First-principles data

a-InGaO (In:Ga = 1:5), Ga atom (bonded to 4 O; to 5 O without the defect; 2.14 Å from the defect) at an O vacancy (charge +2; the missing O was bonded to 3 Ga; nearest metals Ga at 2.1 Å, Ga at 2.6 Å, Ga at 2.7 Å, Ga at 3.1 Å and Ga at 3.4 Å)
functional: LAK on r2SCAN geometries
remark: such values missed their lab check; a learned potential made the glass; includes a lasting rearrangement of the glass
⁷¹Ga quadrupolar coupling constant C_Q: -21.8 MHz

amorphous In-Ga oxide (In:Ga = 3:1), O atom (bonded to 3 In; 3.62 Å from the defect) at interstitial H (charge +1; as a hydroxyl; nearest metals In at 2.8 Å, Ga at 2.9 Å, In at 2.9 Å, In at 3.1 Å and In at 3.1 Å)
functional: r²SCAN
remark: not checked against measurements; a learned potential made the glass; includes a lasting rearrangement of the glass; without the cell's charged background, about 0.2 eV higher per unit of positive charge; with the core hole its sign may differ
initial-state oxygen 1s core-electron binding energy minus its mean value in the film without defects: -0.56 eV
initial-state ΔBE(O 1s) vs. the same atom without the defect: 0.04 eV

low-density a-InGaZnO4 model with ρ = 4.75 g·cm⁻³, Ga atom (neighbours O at 1.83, 1.84 and 1.85 Å; H at 1.59 Å; nearest metal Zn at 2.96 Å; 1.59 Å from the defect) at an O vacancy holding one H (charge -1; as H on metal; the missing O was bonded to 1 In, 2 Ga and 1 Zn; nearest metals Ga at 1.9 Å, Ga at 2.2 Å, In at 2.3 Å, Ga at 2.9 Å and Zn at 3.0 Å)
functional: HSE06 on r2SCAN geometries
remark: such values missed their lab check; a learned potential made the glass; metals trap two of the electrons, and in HSE06 such forms are almost never as stable as charge +1
⁷¹Ga quadrupolar coupling constant C_Q: 8.1 MHz
quadrupole asymmetry parameter η: 0.17

gaseous Mo(EtCp)H2, name: (ethylcyclopentadienyl)dihydridomolybdenum
functional: binary-encounter-Bethe (BEB) theory on Hartree-Fock orbitals with an ωB97M-V threshold
remark: not checked against measurements; Hartree-Fock's electronic state may differ from DFT's
Maxwellian electron-impact ionization rate coefficient at Te = 2 eV: 8.5e-16 m³/s
Maxwellian electron-impact ionization rate coefficient at Te = 3 eV: 5.7e-15 m³/s
Maxwellian electron-impact ionization rate coefficient at Te = 5 eV: 3.2e-14 m³/s
Maxwellian electron-impact ionization rate coefficient at Te = 10 eV: 1.6e-13 m³/s

the reaction Ir(CH2CHCH2)2* + O* → Ir(CH2CHCH2)* + CH2CH(CH2)O* on Ir(111)
functional: r2SCAN+rVV10//rev-vdW-DF2
remark: this method puts whole depositions too far uphill
reaction energy for separately adsorbed reactants and products: 0.29 eV

free pair of neutral neon and titanium atoms, lowest-energy state found, classical scattering from the repulsive branch, as a function of c.m. collision energy
functional: scalar-relativistic ωB97M-V
remark: not checked against measurements
transport cross section at 100 eV: 2.56 Å²
transport cross section at 300 eV: 1.37 Å²
transport cross section at 1000 eV: 0.656 Å²
transport cross section at 3000 eV: 0.277 Å²

dried amorphous SiO2, with strained, exposed Si and 1.4 free OH per nm², Hf atom (in C6H16HfN2; bonded to 2 N, and to 3 O of the surface) of reacted Hf(NEtMe)4 (split into C6H16HfN2 (on O and Si) and 2 × C3H8N (on Si)), coverage 0.69 per nm²
functional: PBEsol ΔSCF on r2SCAN+rVV10 geometries
remark: its lab check passed, but had no case like this; one small patch, and a learned potential made the glass; the surface is metastable, as it has a lower form; its calibration, in a metal, may not carry over; other products may be lower; less sure for a transition metal in a compound
EB(Hf 4f7/2) (adsorbate-free surface E_vac = 0, calibrated to one experimental line): 21.04 eV

bare Cu(111), full inhibitor layer of trimethylamine (bound by NMe3 → C3H8N* + ½ H2), 1.48 nm² cell, 2.7 molecules per nm²
functional: r2SCAN+rVV10
remark: the full layer is unfavourable at 200 °C and 100 Pa; this layer may not form
mean C–Cu bond distance between adsorbate and surface: 2.18 angstrom
mean N–Cu bond distance between adsorbate and surface: 2.12 angstrom
Bader charge of the largest adsorbed moiety of a molecule, averaged over the molecules: -0.34 e
change in the cell's dipole moment from the uninhibited surface (positive if its positive end points outward): 1.63 e Å